- Se1 Sn1 Te1 Zn1, nanosheet: SOGGA (remark: doubtful) ionization potential 5.9 eV
- dialuminum triselenide (Al2Se3) (Imm2, #44), (1 1 0) slab, 14.5 Å thick layer: DFT (r2SCAN) ionization potential 6.4 eV
- B1 Ga4 P4 Sb1 (R3m, #160), (11-20) slab, 3.8 Å thick layer: r2SCAN+D4 ionization potential 5.5 eV
- CoTeI (P21/m), sheet, 1 layer: TASK ionization potential 5.0 eV
- Lu1 Na1 O2 (R-3m, #166), (11-20) slab, 9.9 Å thick layer: hybrid DFT (HSE06) ionization potential 5.1 eV
- Cs4 O4 Rh1 (C2/m, #12), (0 1 0) slab, 6.6 Å thick layer: DFT (r2SCAN) ionization potential 1.9 eV
- K2NaIrH6 (Fm-3m), (110) surface, 5.7 Å film: DFT-LDA ionization potential 4.2 eV
- Co1 Ge1 Te1 (Pbca, #61), (0 0 1) slab, 11.0 Å thick layer: DFT (r2SCAN) ionization potential 5.1 eV
- KLi2AsBr6 (R-3), (11-20) surface, 13.4 Å film: HSEsol ionization potential 7.3 eV
- Ge1 K2 Mg1 Se4, slab model of the (100) surface, around 12 Å in thickness, indices relative to the ordered structure's axes: HLE17 ionization potential 7.0 eV
- Cl1 O2 Sb1 Sr1 (Cmcm, #63), (1 0 0) slab, 11.3 Å thick layer: DFT-LDA ionization potential 6.3 eV
- ordered Ga0.5Al0.5Sb (I-42d, #122), (1 1 0) slab, 17.4 Å thick layer: DFT (PBEsol) ionization potential 4.7 eV
- Br6 Ge1 Rb1 Sc1 (P312, #149), (11-20) slab, 7.0 Å thick layer: DFT (r2SCAN) ionization potential 6.8 eV
- ordered Hf0.5Zr0.5SSe (P21/m, #11), nanosheet, layer count 4: HISS ionization potential 6.8 eV
- K2 Pd1 S2 (Cmc21, #36), (0 1 0) slab, 22.9 Å thick layer: r2SCAN+SOC ionization potential 3.2 eV
- ordered AlP0.8Sb0.2 (Cm, #8), (0 1 0) slab, 5.9 Å thick layer: DFT (r2SCAN) ionization potential 5.6 eV